DFT results

compound, symmetry, system, functional, remark, electron work function [eV]
TaRuRhGa, I-4m2, "(100) surface, 4.1 Å film", HISS, -, 4.47
WFePt₂ intermetallic, P4/mmm, "(110)-oriented surface, film thickness 3.8 Å", DFT-HSE06, -, 4.80
FeCoZn intermetallic, I4mm, "(110)-oriented surface, film thickness 10.1 Å", HISS, -, 4.92
Mn₃Ni intermetallic, I4/mmm, "(100)-oriented surface, film thickness 3.5 Å", HISS, -, 3.61
Au₃AgIn₅ intermetallic, I4̄m2, "(100)-oriented surface, film thickness 4.6 Å", DFT-PBEsol, -, 4.34
Ru₂CoCuAl₂ intermetallic, P4/mmm, "(101)-oriented surface, film thickness 8.3 Å", SG4, -, 4.16
cobalt nickel arsenide CoNiAs, P6̄2m, "(101̄0)-oriented surface, film thickness 15.6 Å", AM05, -, 4.50
YbGa₂Al₂ intermetallic, I4/mmm, "(100)-oriented surface, film thickness 4.1 Å", DFT-PBEsol, -, 4.20
Hf₃CSb, Cmcm, "(100)-oriented surface, film thickness 3.5 Å", MS0, -, 3.43
Mo₅Ag intermetallic, P2/m, "(100)-oriented surface, film thickness 5.3 Å", DFT-HSE06, -, 4.10
SrMgAu₅ intermetallic, I4̄m2, "(100)-oriented surface, film thickness 3.6 Å", r2SCAN+SOC, -, 4.81
La₃Pd₂NiSn₃ intermetallic, P6̄2m, "(101̄0)-oriented surface, film thickness 6.6 Å", r2SCAN+rVV10, -, 2.69
Ta₆Fe₇ μ phase, -, "(101̄1)-oriented surface, film thickness 12.3 Å", optPBE-vdW, doubtful, 4.38
VHf2TaC4, R-3m, "(11-20) surface, 6.3 Å film", r2SCAN+SOC, -, 3.56
Au3Ag4, Immm, "(010) surface, 10.2 Å film", DFT-PBEsol, -, 4.66
TiTaMnIr intermetallic, F4̄3m, "(110)-oriented surface, film thickness 8.7 Å", DFT-r2SCAN, doubtful, 4.48
Sr2Ni3, -, "(110) film, about 9 Å thick", DFT-PBEsol, -, 2.89
Pt₂Ni₃ intermetallic, I4/mmm, "(110)-oriented surface, film thickness 7.6 Å", DFT-PBEsol, -, 5.36
HfTi₂Al₄ intermetallic, I4/mmm, "(101)-oriented surface, film thickness 4.1 Å", SOGGA, -, 4.36
Pd₂In intermetallic, Pnma, "(100)-oriented surface, film thickness 8.4 Å", WC, -, 4.25
HfPt2Au, -, "(110) film, about 12 Å thick", DFT-HSE06, -, 4.82
strontium copper germanide Sr₃Cu₂Ge₃, Cmcm, "(010)-oriented surface, film thickness 11.4 Å", DFT-PBEsol, -, 3.13
scandium zirconium nitride Sc₂Zr₂N₃, C2/m, "(001)-oriented surface, film thickness 10.9 Å", DFT-HSE06, -, 3.46
Au₂Al intermetallic, -, "(110)-oriented slab, roughly 10 angstroms thick", DFT-HSE06, -, 4.58